A hydrogen interstitial paired with a substitutional palladium dopant in diamond cubic Si (net spin 1 μB at charge 0 and 0 μB at charge -1) was studied in HISS (remark: the spin is unsure; a lower electronic state was found; other motions may carry the capture; one vibration describes it poorly; such barriers missed their lab check, and real ones can be far lower), where its Marcus hole-capture barrier, q = -1 equals 0.80 eV.
a single Ir adatom on a (1×1) Ir monolayer on Ru(0001) was studied in r2SCAN+rVV10 (remark: the added element's arrangement is assumed), where its d(ad–Ir), shortest, most stable site equals 2.46 Å, its vertical adatom height in the most favourable adsorption site, referenced to the clean surface's outermost atom equals 1.88 Å, its q_Bader at the most stable adsorption site equals -0.07 e, its magnitude of the adatom's Hirshfeld magnetic moment (spin only) at the lowest-energy site equals 0.92 μB and its energy of the hcp hollow relative to the fcc hollow equals -0.196 eV.
Within PBE0-D3(BJ), the gas-phase reaction Zn(CH2SiMe3)Cl → ZnCl + CH2SiMe3 is found to have a r(Zn-C), leaving ligand, reactant geometry of 1.908 Å, a total WMBO to the leaving ligand of 0.62, a relaxed force constant of the dissociating bond of 237 N/m, a QTAIM charge of the leaving ligand in the reactant of -0.31 e and a vertical electronic dissociation energy (unrelaxed fragments) of 349 kJ/mol.
Within HSE06 on r2SCAN geometries, C-doped InP (F-43m, 7.3×10²⁰ cm⁻³, 3.7% of P sites substituted) (periodic array of neutral dopants, at the undoped r2SCAN+rVV10 lattice, no spin-orbit coupling) (remark: not checked against measurements) is found to have a hole–dopant scattering potential (rms matrix element × cell volume) for states 0.62 Å⁻¹ apart and 0.28 eV from the band edge of 6 eV Å³.
CH4 on the hydroxylated (001) facet of anatase-phase TiO2 carrying 4.7 terminal OH groups per nm² (coverage 0.78 per nm², intact) was studied in HSE06-D3//r2SCAN+rVV10 (remark: not checked against measurements; the real surface's reconstruction is left out), where its adsorption energy, negative when adsorption is favourable equals -0.21 eV.
an isolated neutral Pd–Ir atom pair (lowest electronic state found, spin-unrestricted) was studied in scalar-relativistic r2SCAN, where its spin-squared expectation value ⟨S²⟩ at 0.9 Å equals 3.76, its spin-squared expectation value ⟨S²⟩ at 1 Å equals 3.76, its spin-squared expectation value ⟨S²⟩ at 1.1 Å equals 3.76, its spin-squared expectation value ⟨S²⟩ at 1.2 Å equals 3.75, its spin-squared expectation value ⟨S²⟩ at 1.3 Å equals 3.76 and its spin-squared expectation value ⟨S²⟩ at 1.4 Å equals 3.76.
Within rev-vdW-DF2, the reaction TiBr* + H* → Ti* + HBr* on N/Ti-terminated TiN(100) (remark: this method missed its lab check; freeing the products takes more than this barrier; no saddle, and the path may rise further; a reactant or product has no intact minimum) is found to have an Ea along the proposed path (from separately adsorbed reactants) of 2.03 eV.
the encounter complex in the gas-phase protolytic reaction of HfCl4 with N2H4 yielding Hf(NH2NH)Cl3 and HCl (singlet) was studied in ωB97X-D3(BJ), where its distance between the Hf and Cl atoms whose bond is broken in the reaction equals 2.42 Å, its MBO of the Hf–Cl bond that breaks in the reaction equals 0.91, its distance between the H and N atoms whose bond is broken in the reaction equals 1.01 Å, its MBO of the H–N bond that breaks in the reaction equals 0.95, its separation of the hafnium and nitrogen atoms between which the reaction forms a bond equals 2.34 Å and its Mayer bond order of the Hf–N bond formed in the reaction equals 0.74.
Within r2SCAN+rVV10, the reaction Si-H + HF → Si-F + H2 of one molecule with one Si-H bond in a-Si:H (10% H, H12Si108 cell) (at one 1.49 Å bond picked for a low transition state, with the attacked Si bonded to H at 1.49, H at 1.49, Si at 2.30 and Si at 2.30 Å, and the leaving H to Si at 1.49 Å, the 2nd of 2 such, before the molecule comes) (remark: a learned potential made the glass) is found to have a net atomic charge on the attacked Si (Bader) of 1.36 e and a Bader charge of the leaving hydrogen of -0.63 e.
Within PBEsol on HSE06 geometries, the model's only O atom bonded to two Al in the amorphous Al2O3 in a stack of amorphous Al2O3 on β-Ga2O3(-201) (remark: atoms' shifts narrowly missed their lab check; one small model of the interface; the glass has partly ordered; includes this model's interface dipole) is found to have an initial-state O 1s binding-energy shift (relative to the mean line inside the β-Ga2O3) of -0.72 eV.
Within rev-vdW-DF2//r2SCAN+rVV10, an inhibitor layer of ethanol (bound by EtOH + OH* → C2H5O* + H2O) on W native oxide, modeled as a-WO3 with 4.1 OH/nm² (1.46 nm² cell) (remark: r2SCAN+rVV10 missed its lab check on layers' densities and losses; one patch of a glass that a learned potential made; this layer may not form) is found to have a reaction energy per newly adsorbed molecule as the surface density rises from 0 to 0.7 molecules/nm² of -0.37 eV, a reaction energy per newly adsorbed molecule as the surface density rises from 0.7 to 1.4 molecules/nm² of -0.39 eV, a reaction energy per newly adsorbed molecule as the surface density rises from 1.4 to 2 molecules/nm² of -0.18 eV and a reaction energy per newly adsorbed molecule as the surface density rises from 2 to 2.7 molecules/nm² of -0.15 eV.
An ordered monolayer of the thiol C11H24S (R-SH → RS* + ½ H2, R = undecyl) on pristine Mo(110) (3.58 molecules per nm², 1 per cell) was studied in rev-vdW-DF2, where its total number of gauche linkages in the tails equals 0 per cell, its mean number of surface anchoring bonds equals 3 per molecule and its average adsorbate–substrate bond length d(S–Mo) equals 2.47 Å.